First-principles data

Q: What does LAK on r²SCAN+rVV10 geometries give for 2H-MoS2 (P63/mmc) with O on 2.08% of the S sites (7.7×10²⁰ cm⁻³) (bulk layered crystal, periodic array of neutral dopants, at the undoped r2SCAN+rVV10 lattice, no spin-orbit coupling) (remark: not checked against measurements)?
A: The impurity potential seen by electrons 0.00 eV from EC at a crystal momentum transfer of 1.32 Å⁻¹ (rms matrix element × V_cell) is 40 eV Å³.

Task: estimate the HSE06 on r²SCAN geometries result for InSb (F-43m) with B replacing 3.12% of the In atoms (4.5×10²⁰ cm⁻³) (periodic dopant array, charge state q = 0, cell fixed to the undoped r2SCAN+rVV10 lattice, no SOC) (remark: not checked against measurements).
Answer: impurity potential seen by electrons 0.74 eV from EC at a crystal momentum transfer of 0.83 Å⁻¹ (rms matrix element × V_cell) 230 eV Å³

Task: estimate the HSE06 on r²SCAN geometries result for Ti-substituted rutile GeO2 (P42/mnm) ([Ti] = 1.5×10²¹ cm⁻³, 4.17% of Ge sites) (periodic dopants in the neutral charge state, lattice vectors of the r2SCAN-relaxed undoped host, spin-orbit effects omitted) (remark: not checked against measurements).
Answer: impurity potential seen by electrons 1.54 eV from EC at a crystal momentum transfer of 0.73 Å⁻¹ (rms matrix element × V_cell) 50 eV Å³

Q: What does r²SCAN give for anatase TiO2 (I41/amd) with Hf at 6.25% of the Ti positions and a dopant density of 1.8 × 10²¹ /cm³ (periodic dopants in the neutral charge state, lattice vectors of the r2SCAN-relaxed undoped host, spin-orbit effects omitted) (remark: not checked against measurements)?
A: The impurity potential seen by electrons 0.12 eV from EC at a crystal momentum transfer of 0.66 Å⁻¹ (rms matrix element × V_cell) is 38 eV Å³.

Q: What does LAK on r²SCAN geometries give for anatase TiO2 (I41/amd) with Ta at 1.56% of the Ti positions and a dopant density of 4.6 × 10²⁰ /cm³ (periodic dopants in the neutral charge state, lattice vectors of the r2SCAN-relaxed undoped host, spin-orbit effects omitted) (remark: not checked against measurements)?
A: The impurity potential seen by electrons 0.12 eV from EC at a crystal momentum transfer of 0.66 Å⁻¹ (rms matrix element × V_cell) is 5 eV Å³.

Task: estimate the LAK on r²SCAN geometries result for P-4m2 Si3Ge with 1.9×10²⁰ Bi atoms/cm³ occupying 0.521% of the Si positions (ordered alloy, neutral dopants (periodic supercell), site neighbored by 2 Si and 2 Ge, pristine r2SCAN lattice, site symmetry mm2, spin-orbit coupling excluded) (remark: not checked against measurements; another form is close in energy, and other methods may prefer it).
Answer: impurity potential seen by electrons 0.20 eV from EC at a crystal momentum transfer of 0.40 Å⁻¹ (rms matrix element × V_cell) 84 eV Å³

Task: estimate the LAK on r²SCAN geometries result for AlP (F-43m) with S replacing 3.12% of the P atoms (7.6×10²⁰ cm⁻³) (periodic dopants in the neutral charge state, lattice vectors of the r2SCAN-relaxed undoped host, spin-orbit effects omitted) (remark: not checked against measurements).
Answer: impurity potential seen by electrons 0.00 eV from EC at a crystal momentum transfer of 1.15 Å⁻¹ (rms matrix element × V_cell) 48 eV Å³

Task: estimate the r²SCAN result for cubic BN (F-43m) doped with S on 1.56% of the N sites (1.3×10²¹ cm⁻³) (periodic dopants in the neutral charge state, lattice vectors of the r2SCAN-relaxed undoped host, spin-orbit effects omitted) (remark: not checked against measurements).
Answer: impurity potential seen by electrons 0.00 eV from EC at a crystal momentum transfer of 1.74 Å⁻¹ (rms matrix element × V_cell) 12 eV Å³